DFT results

formula  symmetry  method  energy of formation [eV/atom]
SrCa  R-3m, No. 166  r2SCAN  0.03